We ran HSE06 on a scandium dopant on a hafnium site complexed with a scandium dopant on a hafnium site in monoclinic hafnium oxide (charge -1, spin 1/2, about C1 symmetry, nucleus: O with 2 Sc at 2.14 to 2.17 Å and 1 Hf at 2.21 Å, with the most spin) (remark: this charge is never the stable one) and found that its oxygen-17 hyperfine interaction tensor eigenvalue closest to zero is 82.4 MHz, its intermediate-magnitude principal value of the ¹⁷O hyperfine tensor is 82.9 MHz, its principal component of A(¹⁷O) with the largest absolute value is -295 MHz and its core correction A_1c to the ¹⁷O Fermi-contact hyperfine coupling is 107 MHz. When a vanadium dopant on a zirconium site in baddeleyite (zirconia) (charge -2, spin 3/2, about C1 symmetry, nucleus: O with 2 Zr at 2.00 to 2.03 Å and 1 V at 2.09 Å, 2.09 Å from the atom with the most spin) is calculated with HSE06, the oxygen-17 hyperfine interaction tensor eigenvalue closest to zero is 0.87 MHz, the intermediate-magnitude principal value of the ¹⁷O hyperfine tensor is 1.51 MHz, the principal component of A(¹⁷O) with the largest absolute value is 2.70 MHz and the core correction A_1c to the ¹⁷O Fermi-contact hyperfine coupling is 0.07 MHz. When Al on Si's site next to Si on Hf's site in HfSiO4 [I41/amd] (charge -2, spin 1/2, about C1 symmetry, nucleus: O with 1 Si at 1.60 Å and 1 Hf at 2.14 Å, 2.42 Å from the atom with the most spin) is calculated with HSE06, the oxygen-17 hyperfine interaction tensor eigenvalue closest to zero is -83.4 MHz, the intermediate-magnitude principal value of the ¹⁷O hyperfine tensor is -83.5 MHz, the principal component of A(¹⁷O) with the largest absolute value is -106 MHz and the core correction A_1c to the ¹⁷O Fermi-contact hyperfine coupling is 4.60 MHz. When a calcium dopant on an aluminum site complexed with an interstitial hydrogen atom in alpha-alumina [#167] (charge +2, spin 1, about C1 symmetry, nucleus: O with 3 Al at 1.86 to 1.94 Å and 1 Ca at 2.15 Å, 2.15 Å from the atom with the most spin) is calculated with HSE06, the oxygen-17 hyperfine interaction tensor eigenvalue closest to zero is 0.00 MHz, the intermediate-magnitude principal value of the ¹⁷O hyperfine tensor is 0.23 MHz, the principal component of A(¹⁷O) with the largest absolute value is -98.3 MHz and the core correction A_1c to the ¹⁷O Fermi-contact hyperfine coupling is 27.3 MHz. When vanadium (V, which isn't a vacancy) on Ga's site in β-Ga2O3 [C2/m] (charge +1, spin 1/2, on the Ga site with 6 O at a mean 2.00 Å, about Cs symmetry, nucleus: O with 2 Ga at 1.87 to 2.01 Å and 1 V at 1.88 Å, 1.88 Å from the atom with the most spin, mean of 2 alike) is calculated with HSE06, the oxygen-17 hyperfine interaction tensor eigenvalue closest to zero is -4.80 MHz, the intermediate-magnitude principal value of the ¹⁷O hyperfine tensor is 7.02 MHz, the principal component of A(¹⁷O) with the largest absolute value is 14.0 MHz and the core correction A_1c to the ¹⁷O Fermi-contact hyperfine coupling is -1.39 MHz.